Simulation summary

tungsten titanium vanadium silicide (W$_2$Ti$_3$V$_3$Si$_8$) (space group Pmm2), Zr$_{W}$ (next to 6 Si, 2 Ti and 4 W), 1 in 4
functional: DFT-HSE06
substitution energy: -0.62 eV

Fe-Au compound FeAu$_5$ (space group C2/m)
functional: DFT-PBEsol
formation energy: 0.09 eV per atom

calcium mercury bromide (Ca$_2$HgBr$_6$) (space group C2/m), neutral V$_{Ca}$, 27-atom cell, from the pure elements
functional: DFT (LDA)
remark: doubtful: it includes the strain energy of another functional's geometry
formation energy: 8.18 eV

LaNi2Al3 (space group P6/mmm), neutral Ni-on-Al antisite, 36-atom cell, from the pure elements
functional: PET-OMat-S (machine-learned potential)
formation energy: 0.68 eV

Z-phase TaCrN (space group P4/nmm), (110) surface, 8.5 Å film
functional: DFT-r2SCAN
work function: 3.68 eV

Co-Cu-Sn compound Co$_2$CuSn$_4$ (space group R-3m), (10-11) slab, 7.0 Å film
functional: DFT-r2SCAN
work function: 4.43 eV

Nb2Pt2S7Br (space group Cm), close pair
functional: MS-PBEl
remark: doubtful: it includes the strain energy of another functional's geometry
interaction energy of the pair (negative for attraction): 1.284 eV

TaV2Rh3Ni6 (space group C2/m)
functional: DFT-HSE06
volume: 12.1 Å³ per atom

Ta-Rh-Ni-Cu compound TaRhNiCu (space group I-4m2), (100) slab, 7.6 Å film
functional: SevenNet-l3i5 (machine-learned potential)
surface energy: 1.78 J/m²

Na2CdSiSe4 (space group I-42m)
functional: HISS
theoretical smallest direct gap: 3.452 eV
hole mass (harmonic mean over directions): 0.933 m_e

chalcopyrite CuAlTe$_2$, Ti$_{Cu}$, 1 in 8
functional: PET-OMat-S (machine-learned potential)
substitution energy: 1.12 eV

Hf-Pt-Al compound HfPt$_6$Al (space group P4/mmm)
functional: HISS
density of states within about 0.4 eV of the Fermi level: 0.368 states/eV per atom

Cs2K4I5Br (space group Amm2)
functional: DFT-r2SCAN
electron effective mass: 0.37 electron masses

tin sulfide (SnS$_2$) (space group Fd-3m)
functional: DFT-r2SCAN
volume: 23.7 Å³ per atom

yttrium tungsten carbide (YWC$_2$) (space group Pnma)
functional: DFT-PBEsol
density of states within about 0.4 eV of the Fermi level: 0.320 states/eV per atom

Mo-Co-Pt-Al compound Mo$_3$Co$_2$PtAl$_2$ (space group Pm)
functional: DFT-PBEsol
lattice constant a: 5.176 Å
lattice constant b: 4.328 Å
lattice constant c: 5.361 Å